DFT results

According to BEEF-vdW, neutral Mg_Nb in MgNbPd₆ intermetallic (P4/mmm) (32-atom cell, chemical potentials of the pure elements) (remark: doubtful: it includes the strain energy of another functional's geometry) has a formation energy of 0.05 eV.